- PtTiSTe3 [Pm, No. 6]: vdW-DF2 DOS within ~0.2 eV of E_F 0.188 states/eV per atom
- Mo2Co2PtNi [P4/mmm], on the lattice of Fe2Co2PtNi: HLE17 DOS within ~0.2 eV of E_F 0.973 states/eV per atom
- Zr3SeTe5 [P3m1], +0.8% biaxial strain in the (0001) plane: mBEEF DOS within ~0.2 eV of E_F 0.185 states/eV per atom
- ZrPdAg [P4/nmm]: SCAN+rVV10 DOS within ~0.2 eV of E_F 0.619 states/eV per atom